Calculated properties

## tetragonal Al2PSb [#122], [100] axis strained uniaxially by -2.4%
PBEsol results
volume: 24 Å³ per atom

## Sn3As2Se3Te3 [C2/m]
MACE-MPA-0 (machine-learned potential) results
lowest optical phonon at the zone centre (negative if imaginary): -110.7 cm⁻¹

## Ag2TiTe3 [Cmc21]
r2SCAN results
remark: doubtful: the gap is so narrow that the bands may be inverted
hole mass (harmonic mean over directions): 0.395 m_e

## cristobalite-like GeSe2 [#122]
PBEsol results
computed band gap: 1.3 eV
experimental value: GeSe2 (amorphous): optical gap 2.2 eV (optical absorption)